First-principles data

* a-SiO2 (4.1 OH/nm²), C atom (in a molecule with no bond to the surface; bonded to 2 H, O and C) of intact adsorbed BuOH, surface coverage 0.69 nm⁻²: PBEsol ΔSCF on r2SCAN+rVV10 geometries (remark: not checked against measurements; one small patch, and a learned potential made the glass; the surface is metastable, as it has a lower form) core-level C 1s binding-energy shift (relative to C bonded to 2 H, O and C in gaseous BuOH) -0.21 eV